DFT results

At the r2SCAN+D3(BJ) level, a sheet of ordered Hf0.8Zr0.2Se2 (C2/m) (1-layer) shows an ionization energy of 5.91 eV. At the HSE12+SOC level, the (010) surface plane of ordered In0.6Al0.4P (C2/m) (3.7 Å thick film) (remark: doubtful: this k-mesh is coarse for a metal) shows an ionization energy of 5.28 eV. At the r2SCAN level, the (11-20) surface plane of ordered Cd0.25Zn0.75Te (R3m) (6.5 Å thick film) shows an ionization energy of 5.49 eV. At the HISS+SOC level, the (100) surface plane of ordered HgSe0.5Te0.5 (P-4m2) (6.7 Å thick film) shows an ionization energy of 5.57 eV. At the HSE06 level, the (110) surface of AlVO4 (Cmcm) (4.5 Å film) shows an ionization energy of 9.37 eV. According to HISS+SOC, the (110) surface plane of BNbO4 (F-43m) (8.1 Å thick film) has an ionization energy of 7.32 eV. At the HISS level, the (110) surface plane of francium rubidium lutetium fluoride (Fr2RbLuF6) (Fm-3m) (13.6 Å thick film) shows an ionization energy of 9.18 eV. At the HISS level, the (010) surface plane of yttrium scandium oxide (YScO4) (Cm) (8.9 Å thick film) shows an ionization energy of 5.69 eV.